Computed values

We ran ωB97M-V/SMD//B3LYP-D4 on the aqueous cleavage of the Si-Si bond of SiF2-Si on an edge of a ten-atom silicon cage capped with H, as on a (100) face (a cluster model of silicon), by OH⁻ with N(CH3)4⁺ (3 further explicit waters, etchant at 1 mol/L, its parts already together, an alternative to the lowest path found, associative path) (remark: this method missed its lab check; rough, as a constrained structure stands in for a saddle) and found that its activation free energy at 25 °C (largest rise from the reactants or any earlier minimum) is 39.9 kJ mol⁻¹.

When a Zn atom (bonded to 4 O; 3.17 Å from the defect) at an O vacancy holding two H (charge 0; as two H on metals; the missing O was bonded to 1 In and 3 Zn; nearest metals Zn at 1.8 Å, In at 1.9 Å, Zn at 2.0 Å, Zn at 3.2 Å and Zn at 3.2 Å) in InGaZnO4 in a low-density amorphous state at 4.75 g/cm³ is calculated with r2SCAN (remark: not checked against measurements; a learned potential made the glass; includes a lasting rearrangement of the glass; with the core hole its sign may differ), the initial-state Zn 1s core-level shift (CLS) from the mean Zn binding energy in the defect-free film is -0.07 eV and the initial-state contribution to the Zn 1s binding energy shift, referenced to the same atom with no defect present is -0.05 eV.

We ran r2SCAN-D4//ωB97X-D3(BJ) on a reaction intermediate of VOCl3 + AlI3 → VOCl2I + AlClI2 (ligand exchange, gas phase) (singlet, with both the old and the new bonds) (remark: not checked against measurements) and found that its enthalpy change from the free reactants at 298 K is -34.0 kJ mol⁻¹.

When monoclinic (P21/c) Hf0.75Zr0.25O2 with Mg on 3.12% of the cation sites and compensating vacancies on 1.56% of the O sites (stress-free, one quasi-random Hf23Zr8MgO63 cell) is calculated with r2SCAN+rVV10, the mass density ρ is 8.839 g/cc and the effective phonon frequency of the polar modes is 348 cm-1.

When a Mg-on-B substitution next to a N-on-B antisite in hexagonal BN (at the measured lattice, charge 0, spin 1/2, about C1 symmetry, nucleus: N with 1 N at 1.41 Å and 2 B at 1.46 to 1.54 Å, 1.41 Å from the atom with the most spin) is calculated with PBEsol on HSE06 geometries, the ¹⁴N isotropic hyperfine coupling constant is -0.92 MHz, the ¹⁴N dipolar HFCC A_dip (A∥ = A_iso + 2A_dip) is 3.88 MHz, the ¹⁴N quadrupole coupling constant e²qQ/h is 5.20 MHz and the site spin magnetisation (Voronoi-cell integration) is 0.069 electrons.

We ran r2SCAN+rVV10//rev-vdW-DF2 on the decomposition of chemisorbed or physisorbed CH2CN to surface-bound CHCN and H on Co/Si-terminated CoSi2(110) (remark: the same calculation in rev-vdW-DF2 missed its lab check) and found that its activation barrier relative to the adsorbed reactant is 0.48 eV.

When the cyclopentadienyl complex Al(N(CH3)2)2Cp adsorbed on the Al-terminated (10-11) surface of Ni2Al3 is calculated with rev-vdW-DF2 (remark: an adsorbate's ring lies on the surface, and has nearly left its metal), the max. C-C bond length (adsorbate) is 1.58 Å.

When the aqueous cleavage of the Y-O bond of YF2(H2O)-OY(OH)2(H2O) (a cluster model of Y2O3) by HF with H3O⁺ (3 further explicit waters, etchant at 1 mol/L, its parts already together, a path on which the metal first binds the new group) is calculated with ωB97M-V/SMD//B3LYP-D4 (remark: this method missed its lab check; includes the metal's uptake of water; the metal may hold too few waters; forms with a further bridge, which can be much lower, were left out), the Gibbs free energy of association of the separated reactants into the reactant complex at 25 °C is -204.1 kJ mol⁻¹, the Gibbs free energy change at 25 °C from the separated reactants to transition state 1 (Y-F bond-forming step) is -182.5 kJ mol⁻¹ and the Gibbs free energy of the product complex relative to the separated reactants at 25 °C is -209.4 kJ mol⁻¹.

We ran optB88-vdW//rev-vdW-DF2 on CHCCHC on Al/Ru-terminated RuAl(110) (remark: the same calculation in rev-vdW-DF2 missed its lab check) and found that its formation energy referenced to gas-phase CH4 and H2 is 4.74 eV.

When the aqueous Ge(OH)3-OSiH3 + H3PO4 reaction (Ge–O cleavage, SiGe oxide cluster model) (4 further explicit waters, etchant at 1 mol/L, associative path) is calculated with ωB97M-V/SMD//B3LYP-D4 (remark: this method missed its lab check), the ΔE_elec of the product complex vs. separated reactants is -47.1 kJ mol⁻¹.

We ran LAK on r2SCAN geometries on the 3C polytype of SiC (F-43m) in which lead substitutes for 1.56% of the carbon atoms (7.6×10²⁰ dopants per cm³) (periodic array of neutral dopants, at the undoped r2SCAN lattice, no spin-orbit coupling) (remark: not checked against measurements) and found that its rms electron–impurity matrix element times supercell volume at momentum transfer 1.44 Å⁻¹, 0.00 eV from the band edge is 160 eV Å³.

We ran LC-ωPBE-D3(BJ)/SMD//B3LYP-D4 on the aqueous cleavage of the Si-N bond of Si(NH2)2(OH)-N(SiH3)2 (a cluster model of silicon nitride) by HF with H3PO4 (3 further explicit waters, etchant at 1 mol/L, its parts already together, associative path) (remark: this method missed its lab check; the change with temperature is unreliable; probably overstates the barrier, as another protonated group would leave first; ωB97M-V's Si-N barriers are far below those from measured etch rates) and found that its log10 of the reaction rate per bond in 1/s from the Eyring equation at 80 °C with the preassociated etchant complex at 1 M is 5.8 and its log10 of the reaction rate per bond in 1/s from the Eyring equation at 160 °C with the preassociated etchant complex at 1 M is 7.3.